First-principles data

a collision-limit estimate on CCSD(T)//PBE0-D3(BJ) predicts that the gas-phase reaction Nb(OH)5 → Nb(OH)4 + OH (remark: not checked against measurements) has a log10 of an upper bound on the high-pressure rate constant in s⁻¹ (200 °C) of -27.1, a log10 of an upper bound on the high-pressure rate constant in s⁻¹ (300 °C) of -19.2 and a log10 of an upper bound on the high-pressure rate constant in s⁻¹ (400 °C) of -13.7.
a collision-limit estimate on ωB97M-V//PBE0-D3(BJ) predicts that the gas-phase reaction Li(mmp) → Li + mmp (mmp: 1-methoxy-2-methyl-2-propoxo) (remark: not checked against measurements) has a log10 of an upper bound on the high-pressure rate constant in s⁻¹ (200 °C) of -29.3, a log10 of an upper bound on the high-pressure rate constant in s⁻¹ (300 °C) of -21.3 and a log10 of an upper bound on the high-pressure rate constant in s⁻¹ (400 °C) of -15.6.
a collision-limit estimate on ωB97M-V//PBE0-D3(BJ) predicts that the gas-phase reaction Zr(nBu)Cl3 → ZrCl3 + nBu (remark: not checked against measurements) has a log10 of an upper bound on the high-pressure rate constant in s⁻¹ (200 °C) of -11.5, a log10 of an upper bound on the high-pressure rate constant in s⁻¹ (300 °C) of -6.0 and a log10 of an upper bound on the high-pressure rate constant in s⁻¹ (400 °C) of -2.3.
a collision-limit estimate on CCSD(T)//PBE0-D3(BJ) predicts that the gas-phase reaction InCl(NH2)2 → InCl(NH2) + NH2 (remark: not checked against measurements) has a log10 of an upper bound on the high-pressure rate constant in s⁻¹ (200 °C) of -14.0, a log10 of an upper bound on the high-pressure rate constant in s⁻¹ (300 °C) of -8.4 and a log10 of an upper bound on the high-pressure rate constant in s⁻¹ (400 °C) of -4.4.
a collision-limit estimate on CCSD(T)//PBE0-D3(BJ) predicts that the gas-phase reaction ReO3Me → ReO2Me + O (remark: not checked against measurements; a ground state's spin is unsure) has a log10 of an upper bound on the high-pressure rate constant in s⁻¹ (200 °C) of -52.0, a log10 of an upper bound on the high-pressure rate constant in s⁻¹ (300 °C) of -39.8 and a log10 of an upper bound on the high-pressure rate constant in s⁻¹ (400 °C) of -31.2.
a collision-limit estimate on ωB97M-V//PBE0-D3(BJ) predicts that the gas-phase reaction Hf(iBu)4 → Hf(iBu)3 + iBu (remark: not checked against measurements) has a log10 of an upper bound on the high-pressure rate constant in s⁻¹ (200 °C) of -16.2, a log10 of an upper bound on the high-pressure rate constant in s⁻¹ (300 °C) of -9.7 and a log10 of an upper bound on the high-pressure rate constant in s⁻¹ (400 °C) of -5.1.
a collision-limit estimate on r2SCAN-D4//PBE0-D3(BJ) gives the gas-phase reaction HfCl4(thf) → HfCl4 + THF (thf: tetrahydrofuran) (remark: not checked against measurements) a log10 of an upper bound on the high-pressure rate constant in s⁻¹ (200 °C) of 8.7, a log10 of an upper bound on the high-pressure rate constant in s⁻¹ (300 °C) of 10.4 and a log10 of an upper bound on the high-pressure rate constant in s⁻¹ (400 °C) of 11.5.
a collision-limit estimate on r2SCAN-D4//PBE0-D3(BJ) predicts that the gas-phase reaction TePhCl → TeCl + Ph (remark: not checked against measurements; spin-orbit coupling is treated only roughly) has a log10 of an upper bound on the high-pressure rate constant in s⁻¹ (200 °C) of -8.5, a log10 of an upper bound on the high-pressure rate constant in s⁻¹ (300 °C) of -3.9 and a log10 of an upper bound on the high-pressure rate constant in s⁻¹ (400 °C) of -0.6.
a collision-limit estimate on CCSD(T)//PBE0-D3(BJ) gives the gas-phase reaction Pt(tfac)2 → Pt(tfac) + tfac (tfac: trifluoroacetylacetonato) (remark: not checked against measurements) a log10 of an upper bound on the high-pressure rate constant in s⁻¹ (200 °C) of -29.9, a log10 of an upper bound on the high-pressure rate constant in s⁻¹ (300 °C) of -20.7 and a log10 of an upper bound on the high-pressure rate constant in s⁻¹ (400 °C) of -14.3.
a collision-limit estimate on r2SCAN-D4//PBE0-D3(BJ) predicts that the gas-phase reaction Al(SiH3)Cl2 → Al(SiH3)Cl + Cl (remark: not checked against measurements) has a log10 of an upper bound on the high-pressure rate constant in s⁻¹ (200 °C) of -35.2, a log10 of an upper bound on the high-pressure rate constant in s⁻¹ (300 °C) of -26.0 and a log10 of an upper bound on the high-pressure rate constant in s⁻¹ (400 °C) of -19.5.
a collision-limit estimate on r2SCAN-D4//PBE0-D3(BJ) predicts that the gas-phase reaction PtF6 → PtF5 + F (remark: not checked against measurements; the functionals disagree widely; spin-orbit coupling is treated only roughly) has a log10 of an upper bound on the high-pressure rate constant in s⁻¹ (200 °C) of -11.2, a log10 of an upper bound on the high-pressure rate constant in s⁻¹ (300 °C) of -6.0 and a log10 of an upper bound on the high-pressure rate constant in s⁻¹ (400 °C) of -2.4.
a collision-limit estimate on ωB97M(2)//PBE0-D3(BJ) predicts that the gas-phase reaction Pt(C2H4)(CO)3 → Pt(CO)3 + C2H4 (remark: not checked against measurements) has a log10 of an upper bound on the high-pressure rate constant in s⁻¹ (200 °C) of 12.9.
a collision-limit estimate on r2SCAN-D4//PBE0-D3(BJ) gives the gas-phase reaction TiCp(NEtMe)3 → TiCp(NEtMe)2 + NEtMe (remark: not checked against measurements) a log10 of an upper bound on the high-pressure rate constant in s⁻¹ (200 °C) of -8.8, a log10 of an upper bound on the high-pressure rate constant in s⁻¹ (300 °C) of -3.6 and a log10 of an upper bound on the high-pressure rate constant in s⁻¹ (400 °C) of 0.0.
a collision-limit estimate on PBE0-D3(BJ) predicts that the gas-phase reaction Mg(NH2)2 → Mg(NH2) + NH2 (remark: not checked against measurements) has a log10 of an upper bound on the high-pressure rate constant in s⁻¹ (200 °C) of -18.9, a log10 of an upper bound on the high-pressure rate constant in s⁻¹ (300 °C) of -12.5 and a log10 of an upper bound on the high-pressure rate constant in s⁻¹ (400 °C) of -8.1.
a collision-limit estimate on ωB97M(2)//PBE0-D3(BJ) predicts that the gas-phase reaction RuF4 → RuF3 + F (remark: not checked against measurements) has a log10 of an upper bound on the high-pressure rate constant in s⁻¹ (200 °C) of -19.7, a log10 of an upper bound on the high-pressure rate constant in s⁻¹ (300 °C) of -13.2 and a log10 of an upper bound on the high-pressure rate constant in s⁻¹ (400 °C) of -8.7.
a collision-limit estimate on ωB97M(2)//PBE0-D3(BJ) predicts that the gas-phase reaction MoCp(allyl)(CO)2 → Mo(allyl)(CO)2 + Cp (remark: not checked against measurements; far from the other functionals; a ground state's spin is unsure) has a log10 of an upper bound on the high-pressure rate constant in s⁻¹ (200 °C) of -35.5, a log10 of an upper bound on the high-pressure rate constant in s⁻¹ (300 °C) of -25.5 and a log10 of an upper bound on the high-pressure rate constant in s⁻¹ (400 °C) of -18.6.
a collision-limit estimate on ωB97M(2)//PBE0-D3(BJ) gives the gas-phase reaction Mo(CO)5 → Mo(CO)4 + CO (remark: not checked against measurements) a log10 of an upper bound on the high-pressure rate constant in s⁻¹ (200 °C) of 0.8, a log10 of an upper bound on the high-pressure rate constant in s⁻¹ (300 °C) of 3.8 and a log10 of an upper bound on the high-pressure rate constant in s⁻¹ (400 °C) of 5.9.
a collision-limit estimate on ωB97M(2)//PBE0-D3(BJ) predicts that the gas-phase reaction MgCp(NEtMe) → MgCp + NEtMe (remark: not checked against measurements) has a log10 of an upper bound on the high-pressure rate constant in s⁻¹ (200 °C) of -12.8, a log10 of an upper bound on the high-pressure rate constant in s⁻¹ (300 °C) of -7.4 and a log10 of an upper bound on the high-pressure rate constant in s⁻¹ (400 °C) of -3.6.
a collision-limit estimate on r2SCAN-D4//PBE0-D3(BJ) gives the gas-phase reaction GeMe2(NMe2)2 → GeMe2(NMe2) + NMe2 (remark: not checked against measurements) a log10 of an upper bound on the high-pressure rate constant in s⁻¹ (200 °C) of -9.7, a log10 of an upper bound on the high-pressure rate constant in s⁻¹ (300 °C) of -4.5 and a log10 of an upper bound on the high-pressure rate constant in s⁻¹ (400 °C) of -0.8.
a collision-limit estimate on PBE0-D3(BJ) predicts that the gas-phase reaction WBr → W + Br (remark: not checked against measurements; a ground state's spin is unsure) has a log10 of an upper bound on the high-pressure rate constant in s⁻¹ (200 °C) of -23.6, a log10 of an upper bound on the high-pressure rate constant in s⁻¹ (300 °C) of -17.0 and a log10 of an upper bound on the high-pressure rate constant in s⁻¹ (400 °C) of -12.4.
a collision-limit estimate on PBE0-D3(BJ) gives the gas-phase reaction Ga(dmamp)3 → Ga(dmamp)2 + dmamp (dmamp: 1-dimethylamino-2-methyl-2-propoxo) (remark: not checked against measurements) a log10 of an upper bound on the high-pressure rate constant in s⁻¹ (200 °C) of -17.9, a log10 of an upper bound on the high-pressure rate constant in s⁻¹ (300 °C) of -10.9 and a log10 of an upper bound on the high-pressure rate constant in s⁻¹ (400 °C) of -5.9.
a collision-limit estimate on PBE0-D3(BJ) gives the gas-phase reaction SnH2Cl2 → SnH2Cl + Cl (remark: not checked against measurements) a log10 of an upper bound on the high-pressure rate constant in s⁻¹ (200 °C) of -24.5, a log10 of an upper bound on the high-pressure rate constant in s⁻¹ (300 °C) of -17.3 and a log10 of an upper bound on the high-pressure rate constant in s⁻¹ (400 °C) of -12.2.
a collision-limit estimate on r2SCAN-D4//PBE0-D3(BJ) gives the gas-phase reaction TiEt4 → TiEt3 + Et (remark: not checked against measurements) a log10 of an upper bound on the high-pressure rate constant in s⁻¹ (200 °C) of -7.2, a log10 of an upper bound on the high-pressure rate constant in s⁻¹ (300 °C) of -2.5 and a log10 of an upper bound on the high-pressure rate constant in s⁻¹ (400 °C) of 0.7.
a collision-limit estimate on r2SCAN-D4//PBE0-D3(BJ) predicts that the gas-phase reaction TiCl3(dmae) → TiCl3 + dmae (dmae: 2-dimethylaminoethoxo) (remark: not checked against measurements) has a log10 of an upper bound on the high-pressure rate constant in s⁻¹ (200 °C) of -25.1, a log10 of an upper bound on the high-pressure rate constant in s⁻¹ (300 °C) of -17.1 and a log10 of an upper bound on the high-pressure rate constant in s⁻¹ (400 °C) of -11.5.